{"formula": "Si2N2O", "sg": "Cmc21", "case": "Mn on Si's site, charge +1, spin 1, about C1 symmetry, nucleus: N with 1 Mn at 1.76 Å and 2 Si at 1.76 Å, 1.76 Å from the atom with the most spin, the higher in isotropic coupling's size of 2 such", "xc": "PBEsol on HSE06 geometries", "isotropic ¹⁴N hfcc [MHz]": -1.94, "nitrogen-14 anisotropic hyperfine parameter (A∥ − a)/2 [MHz]": -1.59, "local spin population from Voronoi analysis [electrons]": 0.070}
{"formula": "bilayer of GaSe-type GaInS2 (S-Ga-In-S from the bottom) on ZrS2 in AbC BaaB stacking", "case": "stacking notation starts at the bottom, capitals mark anions, common in-plane lattice imposed on the layers", "xc": "HSE06 on r2SCAN+rVV10 geometries", "remark": "not checked against measurements", "calculated band gap [eV]": 1.5}
{"formula": "amorphous GaZnO_x (Ga/Zn = 1/5)", "case": "Zn atom (bonded to 4 O; 3.85 Å from the defect) at an O vacancy holding one H (charge +1; as H on metal; the missing O was bonded to 1 Ga and 2 Zn; nearest metals Ga at 1.7 Å, Zn at 1.9 Å, Zn at 2.1 Å, Ga at 3.2 Å and Zn at 3.2 Å)", "xc": "LAK on r2SCAN geometries", "remark": "such values missed their lab check; a learned potential made the glass", "⁶⁷Zn NMR quadrupolar coupling parameter C_Q [MHz]": 25.7}
{"formula": "O₂ adsorbed on As-S dimer-terminated GaAs(100)-(2×2)", "case": "intact molecule, surface coverage 0.78 nm^-2", "xc": "HSE06-D3//r2SCAN+rVV10", "remark": "not checked against measurements; at best metastable, as a reacted form is lower in r2SCAN+rVV10; a bond of the surface opens", "adsorbate binding energy Eb (more negative = stronger binding) [eV]": -0.90}
{"formula": "rutile GeO₂", "case": "technetium on the germanium site, charge -1, spin 1, about D2h symmetry, nucleus: O with 2 Ge at 1.83 to 1.85 Å and 1 Tc at 2.01 Å, 2.01 Å from the atom with the most spin, mean of 4 alike", "xc": "r2SCAN on HSE06 geometries", "remark": "in a test radical the isotropic part was over 25% off the all-electron value", "¹⁷O A_iso [MHz]": -2.95, "axial component of the ¹⁷O hyperfine tensor, (A∥ − A_iso)/2 [MHz]": -4.33}
{"formula": "wurtzite BeO with Mg on 8.33% of the cation sites", "case": "stress-free, one quasi-random Be44Mg4O48 cell", "xc": "HSE06 on r2SCAN+rVV10 geometries", "remark": "this method missed its lab check", "calculated band gap (counting any defect levels) [eV]": 8.8}
{"formula": "near-interfacial O_i defect in an a-HfO₂/a-Al₂O₃ stack", "case": "located 1.8 Å from interface 1 within a-HfO₂, at q = +2 bonded to 2 Al + 1 O, at q = -2 bonded to 4 Al, EF at the amorphous HfO₂ VBM, vs molecular O₂", "xc": "HSE06 hybrid DFT", "remark": "one site in one model; not converged with the cell's size; its depth differs with its charge; not checked against measurements", "E^f (q = -1) [eV]": 3.19, "E^f (q = -2) [eV]": 4.45}
{"formula": "single interstitial Mg atom in a-Si₄O₅N₂", "case": "in charge state 0, mean value across supercells", "xc": "DD-PBE0 on r2SCAN geometries", "remark": "not checked against measurements; a learned potential made the glass; a lower path may be missing", "activation barrier for moving 10 Å from the ground-state site [eV]": 2.70}
{"formula": "diffusion of the pair of substitutional Sb and a vacancy on Si sites along the (211) twin boundary in C11b MoSi2", "xc": "RPBE", "remark": "not checked against measurements", "point-defect segregation energy from bulk MoSi₂ (negative if exothermic) [eV]": -1.46}
{"formula": "reaction Ru(dmbd)(CO)3* → Ru(CO)3* + dmbd* on Ru(0001) precovered with 10.1 H per nm²", "case": "1.59 nm² cell, dmbd: 2,3-dimethylbutadiene", "xc": "r2SCAN+rVV10//rev-vdW-DF2", "remark": "the same calculation in rev-vdW-DF2 missed its lab check on clean surfaces' barriers; a ligand is bound by another atom than usual; the search may have missed a lower arrangement of the layer; a lower path may have been missed; only an estimate, as no saddle converged", "activation barrier relative to the adsorbed reactant [eV]": 1.03}
{"formula": "substitutional N on an O site with added F near the amorphous SiO₂/amorphous InGaZnO₄ interface", "case": "3.0 Å from interface 1 on the amorphous InGaZnO₄ side", "xc": "HSE06 hybrid DFT", "remark": "one site in one model; the glass itself may hold the carrier; includes a wider rearrangement of the stack; an unsure charge correction; its depth differs with its charge; this method missed its lab check", "E(+6/+4) − EV, with EV of amorphous InGaZnO₄ [eV]": 0.39, "E(+4/-2) − EV, with EV of amorphous InGaZnO₄ [eV]": 2.56}
{"formula": "gas-phase ligand exchange Cu(dmap)2 + Al(CH3)3 → Cu(dmap)(CH3) + Al(dmap)(CH3)2", "case": "dmap: 1-dimethylamino-2-propoxide", "xc": "r2SCAN-D4//ωB97X-D3(BJ)", "remark": "not checked against measurements", "enthalpy of reaction at 298 K [kJ/mol]": -65.2}